DFT results

compound  symmetry  case  method  remark  result
ZrAgPdAu  Pmmm, No. 47  cell parameters taken from ZrRhPdAu  r²SCAN+SOC  -  electronic density of states near the Fermi level (within about 0.2 eV) 1.278 states/eV per atom; avg. Fermi velocity vF 2.291 10⁵ m/s
Pt3Cu  P4/mmm, No. 123  -  hybrid DFT (HSE06)  -  electronic density of states near the Fermi level (within about 0.2 eV) 0.957 states/eV per atom; avg. Fermi velocity vF 4.677 10⁵ m/s
beta-Ti3Au  -  -  DFT-LDA  -  electronic density of states near the Fermi level (within about 0.2 eV) 0.933 states/eV per atom
Zr2PdCu3In2  P-4m2, No. 115  -  SCAN+rVV10  -  electronic density of states near the Fermi level (within about 0.2 eV) 0.230 states/eV per atom
PbSiGe6  I-4, No. 82  biaxial ε∥ = +3%, (001) plane  DFT (r2SCAN)  -  electronic density of states near the Fermi level (within about 0.2 eV) 0.021 states/eV per atom; E_strain 15.24 meV per atom; average of the two in-plane principal stresses (tension taken as positive) 3.173 GPa
ZnPtSn  F-43m, No. 216  -  WC  -  electronic density of states near the Fermi level (within about 0.2 eV) 0.383 states/eV per atom; avg. Fermi velocity vF 10.84 10⁵ m/s
V2MoZn  P4/nmm, No. 129  -  DFT-LDA  -  electronic density of states near the Fermi level (within about 0.2 eV) 1.061 states/eV per atom; spin polarisation in the vicinity of the Fermi level 21.02 %; maximum site-projected spin moment 0.556 μ_B
Cr2Mn3Al  P4/mmm, No. 123  biaxial ε∥ = -1.5%, (001) plane  DFT (PBEsol)  -  electronic density of states near the Fermi level (within about 0.2 eV) 0.690 states/eV per atom; E_strain 8.543 meV per atom; average of the two in-plane principal stresses (tension taken as positive) -8.165 GPa
In3B2As4Sb  R3m, No. 160  -  DFT (r2SCAN)  doubtful  electronic density of states near the Fermi level (within about 0.2 eV) 0.037 states/eV per atom
WMn2Pt  P4/mmm  -  WC  -  electronic density of states near the Fermi level (within about 0.2 eV) 0.779 states/eV per atom; avg. Fermi velocity vF 3.827 10⁵ m/s; spin polarisation in the vicinity of the Fermi level -35.71 %; maximum site-projected spin moment 1.253 μ_B
GeSi7C2  R3m, No. 160  at 6 GPa  GFN1-xTB (tight binding)  -  electronic density of states near the Fermi level (within about 0.2 eV) 0.085 states/eV per atom
W5Ru3  Pm  -  PBEsol+SOC  -  electronic density of states near the Fermi level (within about 0.2 eV) 0.854 states/eV per atom